Computed values

* ordered InCl0.5Br0.5 [Amm2, no. 38], 2D form, 1 layer: rev-vdW-DF2 enthalpy of formation -0.8 eV atom⁻¹
* ordered CdTe0.75Se0.25 [P-43m, no. 215]: rSCAN (remark: doubtful: it includes the strain energy of another functional's geometry) enthalpy of formation -0.6 eV atom⁻¹